Calculated properties

bare Mo(110), C atom (bonded to 3 H and Pt, and to Mo of the surface; one of 2 alike) of intact adsorbed Pt(MeCp)Me3, coverage 0.89 per nm² by r²SCAN on r²SCAN+rVV10 geometries (remark: partly dissociated, with a bond stretched by over 18%) => Bader atomic charge q(C) in the electronic ground state -0.26 e, Bader charge on core-ionised C, counting the hole's positive charge -1.12 e, core-hole-induced increase in the adsorbate's Bader electron count (overestimates CT) 0.65
bare θ-TaN(0001), ending in Ta, C atom (in C6MoO6; bonded to O and Mo; one of 2 alike) of reacted Mo(CO)6 (split into C5MoO5 (on Ta) and CO (on Ta)), coverage 1.12 per nm² by r²SCAN on r²SCAN+rVV10 geometries (remark: the surface is metastable, as it has a lower form; other products may be lower) => Bader atomic charge q(C) in the electronic ground state 0.87 e, Bader charge on core-ionised C, counting the hole's positive charge 0.20 e, core-hole-induced increase in the adsorbate's Bader electron count (overestimates CT) 0.95, range of initial-state C 1s core-level shifts among like atoms (max − min) 0.12 eV
monoclinic HfO2 (P21/c), Ba on Hf's site next to C on O's site, charge +2, on the O site with 3 Hf at 2.04 to 2.14 Å, atom: C with 2 O at 1.30 to 1.33 Å and 2 Hf at 2.39 to 2.65 Å, part of the defect by r²SCAN => ground-state q_Bader(C) 1.14 e
hydroxylated α-Al2O3(0001), with 5.1 terminal OH and 5.1 bridging OH per nm², C atom (bonded to 3 H and C) of intact adsorbed EtOH, coverage 0.73 per nm² by r²SCAN on r²SCAN+rVV10 geometries (remark: a bond of the surface opens) => Bader atomic charge q(C) in the electronic ground state -0.05 e, Bader charge on core-ionised C, counting the hole's positive charge -1.13 e, core-hole-induced increase in the adsorbate's Bader electron count (overestimates CT) 0.09
adsorbate-free Pd (111) facet, C atom (in CH3; bonded to 3 H, and to Pd of the surface) of the adsorbed product of the step AlMe3 → AlMe2* + Me*, coverage 0.95 per nm² by r²SCAN on r²SCAN+rVV10 geometries (remark: the product may have lower forms) => Bader atomic charge q(C) in the electronic ground state -0.15 e, Bader charge on core-ionised C, counting the hole's positive charge -1.08 e, core-hole-induced increase in the adsorbate's Bader electron count (overestimates CT) 0.79
amorphous SiO2 with 4.1 F per nm², C atom (bonded to 3 H and C) of intact adsorbed BuNH2, coverage 0.69 per nm² by r²SCAN on r²SCAN+rVV10 geometries (remark: one small patch, and a learned potential made the glass; the surface is metastable, as it has a lower form) => Bader atomic charge q(C) in the electronic ground state 0.06 e, Bader charge on core-ionised C, counting the hole's positive charge -1.10 e, core-hole-induced increase in the adsorbate's Bader electron count (overestimates CT) 0.05
hydroxylated hexagonal La2O3(0001), with 10.0 OH per nm², C atom (in C4H10Al; bonded to 3 H and C; one of 2 alike) of the adsorbed product of the step O-H* + AlEt3 → O-AlEt2* + C2H6, coverage 0.83 per nm² by r²SCAN on r²SCAN+rVV10 geometries (remark: one of several forms of this termination; the surface is metastable, as it has a lower form; the product may have lower forms; a little less sure, as it converged slowly) => Bader charge on core-ionised C, counting the hole's positive charge -1.06 e, core-hole-induced increase in the adsorbate's Bader electron count (overestimates CT) 0.09
clean MgO(100), C atom (bonded to 2 F and C, and to O of the surface) of intact adsorbed hexafluorobutadiene, coverage 0.71 per nm² by r²SCAN on r²SCAN+rVV10 geometries (remark: at best metastable, as a reacted form is lower) => Bader atomic charge q(C) in the electronic ground state 1.53 e
adsorbate-free W (110) facet, C atom (bonded to H and 2 C, and to 2 W of the surface) of intact adsorbed Mo(C6H6)2, coverage 0.88 per nm² by r²SCAN on r²SCAN+rVV10 geometries (remark: partly dissociated, with a bond stretched by over 18%) => Bader atomic charge q(C) in the electronic ground state -0.35 e, Bader charge on core-ionised C, counting the hole's positive charge -1.20 e, core-hole-induced increase in the adsorbate's Bader electron count (overestimates CT) 0.88
adsorbate-free Co (0001) facet, C atom (bonded to 3 H and N; one of 6 alike) of intact adsorbed SiH(NMe2)3, coverage 1.19 per nm² by r²SCAN on r²SCAN+rVV10 geometries (remark: at best metastable, as a reacted form is lower; the hole is probably overscreened in this small cell) => Bader charge on core-ionised C, counting the hole's positive charge -0.74 e, core-hole-induced increase in the adsorbate's Bader electron count (overestimates CT) 0.45
amorphous Si₂N₂O surface bearing 1.7 NH₂, 3.4 OH and 3.4 NH nm⁻², C atom (bonded to 3 H and O; one of 4 alike) of intact adsorbed Hf(OMe)4, coverage 0.85 per nm² by r²SCAN on r²SCAN+rVV10 geometries (remark: one small patch, and a learned potential made the glass; the surface is metastable, as it has a lower form) => Bader atomic charge q(C) in the electronic ground state 0.49 e, Bader charge on core-ionised C, counting the hole's positive charge -0.56 e, core-hole-induced increase in the adsorbate's Bader electron count (overestimates CT) 0.08, range of initial-state C 1s core-level shifts among like atoms (max − min) 0.28 eV
Ru(0001) slab with H adatoms in threefold fcc sites at full monolayer coverage, C atom (in a molecule with no bond to the surface; bonded to 3 H and O; 3.7 Å above the adsorbate-free surface's top heavy atom; one of 3 alike) of intact adsorbed Hf(OMe)4, coverage 0.99 per nm² by r²SCAN on r²SCAN+rVV10 geometries (remark: the hole is probably overscreened in this small cell) => Bader charge on core-ionised C, counting the hole's positive charge -0.53 e, core-hole-induced increase in the adsorbate's Bader electron count (overestimates CT) 0.23
Ge(100)-p(2×2) (clean, buckled dimers), C atom (in C6H18N3Zr; bonded to 3 H and N; C-N 1.45 Å; one of 5 alike) of the adsorbed product of the step Zr(NMe2)4 → Zr(NMe2)3* + NMe2*, coverage 0.78 per nm² by r²SCAN on r²SCAN+rVV10 geometries (remark: the product may have lower forms) => Bader atomic charge q(C) in the electronic ground state 0.43 e, Bader charge on core-ionised C, counting the hole's positive charge -0.72 e, core-hole-induced increase in the adsorbate's Bader electron count (overestimates CT) 0.29, range of initial-state C 1s core-level shifts among like atoms (max − min) 0.22 eV
clean NiAl(110), C atom (bonded to 3 H and C) of intact adsorbed EtNH2, coverage 1.08 per nm² by r²SCAN on r²SCAN+rVV10 geometries => Bader atomic charge q(C) in the electronic ground state -0.03 e
clean (0001) surface of β-Si₃N₄, C atom (in C4F5; bonded to 2 F and 2 C) of reacted octafluorocyclobutane (split into C4F5 (on N and Si) and 3 × F (on Si)), coverage 0.67 per nm² by r²SCAN on r²SCAN+rVV10 geometries (remark: the surface is metastable, as it has a lower form; other products may be lower) => Bader atomic charge q(C) in the electronic ground state 0.98 e
Al₃Ru₂ (I4/mmm), Cᵢ migration, at the highest saddle for diffusion in three dimensions, C next to 1 Ru and 3 Al by r²SCAN => Bader charge on C -2.05 e, volume of the C atom's Bader basin 13.2 Å3
4H-CSi (P6₃mc), Co atom occupying a Si lattice site (Co(Si)), 4H polytype, charge +1, on the Si site with 4 C at 1.89 to 1.90 Å, atom: C with 1 Co at 1.88 Å and 3 Si at 1.91 Å, 1.9 Å from the defect by r²SCAN => ground-state q_Bader(C) -2.11 e, shift in the QTAIM atomic charge of C from its value in the defect-free crystal 0.62 e
hydroxylated monoclinic ZrO₂(-111) surface (4.5 bridging OH/nm²), C atom (bonded to H, 2 C and Hf; C-C 1.41 to 1.42 Å, C-Hf 2.53 Å; one of 5 alike) of intact adsorbed HfCp2Cl2, coverage 0.75 per nm² by r²SCAN on r²SCAN+rVV10 geometries (remark: partly dissociated, with a bond stretched by over 18%; at best metastable, as a reacted form is lower; a bond of the surface opens) => Bader atomic charge q(C) in the electronic ground state -0.17 e, Bader charge on core-ionised C, counting the hole's positive charge -1.28 e, core-hole-induced increase in the adsorbate's Bader electron count (overestimates CT) 0.17, range of initial-state C 1s core-level shifts among like atoms (max − min) 0.30 eV
clean GaAs(110), C atom (in C4H10Ga; bonded to 3 H and C; one of 2 alike) of reacted GaEt3 (split into C4H10Ga (on As) and C2H5 (on Ga)), coverage 0.74 per nm² by r²SCAN on r²SCAN+rVV10 geometries (remark: other products may be lower) => Bader atomic charge q(C) in the electronic ground state 0.03 e, Bader charge on core-ionised C, counting the hole's positive charge -1.09 e, core-hole-induced increase in the adsorbate's Bader electron count (overestimates CT) 0.19
adsorbate-free Cu (111) facet, C atom (in C11H10Co2O5; bonded to O and Co) of the adsorbed product of the step CCTBA → CO* + C11H10Co2O5* (CCTBA dissociates at its Co-C bond), coverage 1.14 per nm² by r²SCAN on r²SCAN+rVV10 geometries (remark: the product may have lower forms) => Bader atomic charge q(C) in the electronic ground state 1.04 e, Bader charge on core-ionised C, counting the hole's positive charge 0.39 e, core-hole-induced increase in the adsorbate's Bader electron count (overestimates CT) 0.96
NiSi₂ (Fm-3m), C bound to the Si vacancy, C next to 4 Si, one Ni atom moved from its own site to a site of Si by r²SCAN => Bader charge on C -2.52 e, volume of the C atom's Bader basin 14.6 Å3
adsorbate-free Al (111) facet, C atom (bonded to H, O and 2 C) of intact adsorbed AlMe2(OiPr), coverage 0.91 per nm² by r²SCAN on r²SCAN+rVV10 geometries => Bader atomic charge q(C) in the electronic ground state 0.49 e, Bader charge on core-ionised C, counting the hole's positive charge -0.60 e, core-hole-induced increase in the adsorbate's Bader electron count (overestimates CT) 0.61
bare anatase TiO2(101), C atom (bonded to H and 2 C) of intact adsorbed acetylacetone (enol), coverage 0.86 per nm² by r²SCAN on r²SCAN+rVV10 geometries => Bader atomic charge q(C) in the electronic ground state 0.03 e, Bader charge on core-ionised C, counting the hole's positive charge -1.25 e, core-hole-induced increase in the adsorbate's Bader electron count (overestimates CT) 0.11
hydroxylated bixbyite In2O3(111), with 3.4 bridging OH per nm², C atom (in C2H6In; bonded to 3 H and In; C-In 2.14 Å) of the adsorbed product of the step O-H* + InMe3 → O-InMe2* + CH4, coverage 0.56 per nm² by r²SCAN on r²SCAN+rVV10 geometries (remark: the product may have lower forms) => Bader atomic charge q(C) in the electronic ground state -0.40 e, Bader charge on core-ionised C, counting the hole's positive charge -1.22 e, core-hole-induced increase in the adsorbate's Bader electron count (overestimates CT) 0.15
uncovered (100) face of Si₀.₅Ge₀.₅, reconstructed into asymmetric dimers with primitive (2×2) periodicity, C atom (bonded to 2 O, and to Ge of the surface) of intact adsorbed CO2, coverage 0.82 per nm² by r²SCAN on r²SCAN+rVV10 geometries (remark: one random arrangement of the alloy; less sure, as electrons probably drifted into a level that the hole pulls down) => Bader charge on core-ionised C, counting the hole's positive charge 0.51 e, core-hole-induced increase in the adsorbate's Bader electron count (overestimates CT) 0.65
clean (001)-oriented C54 TiSi₂ surface, C atom (bonded to 3 H, and to Si of the surface) of intact adsorbed CH3, coverage 0.64 per nm² by r²SCAN on r²SCAN+rVV10 geometries (remark: the thin slab distorts; the surface is metastable, as it has a lower form) => Bader atomic charge q(C) in the electronic ground state -0.68 e, Bader charge on core-ionised C, counting the hole's positive charge -1.36 e, core-hole-induced increase in the adsorbate's Bader electron count (overestimates CT) 0.41
bare Si(111), with adatoms and rest atoms (2×2), C atom (bonded to 2 H, C and S) of intact adsorbed EtSH, coverage 0.65 per nm² by r²SCAN on r²SCAN+rVV10 geometries (remark: the real surface's full reconstruction is left out; at best metastable, as a reacted form is lower; less sure, as electrons probably drifted into a level that the hole pulls down) => Bader charge on core-ionised C, counting the hole's positive charge -1.07 e, core-hole-induced increase in the adsorbate's Bader electron count (overestimates CT) 0.31
clean (010) surface of β-Ga₂O₃, C atom (in CH3AlCl; bonded to 3 H and Al) of reacted AlMe2Cl (split into CH3AlCl (on Ga and O) and CH3 (on Ga)), coverage 0.73 per nm² by r²SCAN on r²SCAN+rVV10 geometries (remark: the surface is metastable, as it has a lower form; other products may be lower) => Bader atomic charge q(C) in the electronic ground state -0.78 e, Bader charge on core-ionised C, counting the hole's positive charge -1.40 e, core-hole-induced increase in the adsorbate's Bader electron count (overestimates CT) 0.13
(111)-oriented CoSi₂ with a bare surface ending in the atomic planes Si, Co, Si, C atom (bonded to 3 H and Al) of intact adsorbed AlMeCl2, coverage 0.91 per nm² by r²SCAN on r²SCAN+rVV10 geometries (remark: at best metastable, as a reacted form is lower) => Bader atomic charge q(C) in the electronic ground state -0.73 e, Bader charge on core-ionised C, counting the hole's positive charge -1.37 e, core-hole-induced increase in the adsorbate's Bader electron count (overestimates CT) 0.45
bare diamond(100), with symmetric dimers (2×1), C atom (in CH2AlCl; bonded to 2 H and Al, and to C of the surface) of reacted AlMe2Cl (split into CH2AlCl (on C), CH3 (on C) and H (on C)), coverage 0.99 per nm² by r²SCAN on r²SCAN+rVV10 geometries (remark: other products may be lower) => Bader atomic charge q(C) in the electronic ground state -0.66 e, Bader charge on core-ionised C, counting the hole's positive charge -1.35 e, core-hole-induced increase in the adsorbate's Bader electron count (overestimates CT) 0.64
clean wz-ZnO(10-10) surface, C atom (in C6H18N3Zr; bonded to 3 H and N; one of 6 alike) of the adsorbed product of the step Zr(NMe2)4 → Zr(NMe2)3* + NMe2*, coverage 0.75 per nm² by r²SCAN on r²SCAN+rVV10 geometries (remark: the product may have lower forms) => Bader atomic charge q(C) in the electronic ground state 0.34 e, Bader charge on core-ionised C, counting the hole's positive charge -0.72 e, core-hole-induced increase in the adsorbate's Bader electron count (overestimates CT) 0.23, range of initial-state C 1s core-level shifts among like atoms (max − min) 0.22 eV
one carbon atom introduced into the amorphous Ti₄₇N₃₃O₂₀ structure, in one cell, at the highest saddle of the easiest endless path, with nearby atoms N 1.89, Ti 2.02, N 2.04, Ti 2.08, Ti 2.16, Ti 2.22, Ti 2.58 Å away by r²SCAN (remark: a learned potential made the glass) => Bader charge on C -1.07 e, partial atomic volume Ω_C (rough estimate) 8.2 Å3, ΔM on C incorporation 1.09 Bohr magnetons, maximum host-atom displacement (N atom) 0.85 Å